Calculated properties

According to RPBE, arsenic diffusion along the Σ5 (210)[001] symmetric tilt grain boundary in fcc rhodium (remark: the same calculation in r2SCAN missed its lab check) has a segregation energy referenced to the solute's lowest-energy site in bulk Rh (negative values favor segregation) of -1.17 eV.